| compound | system | functional | remark | migration barrier into a neighboring W vacancy [eV] |
|---|---|---|---|---|
| W-site Y in amorphous W50Si20N30 | site-averaged | r2SCAN meta-GGA | not checked against measurements; a learned potential made the glass; some hops end in hardly any well; only 2 sites gave a value; sites were chosen for an easy hop of the host's atom | 1.07 |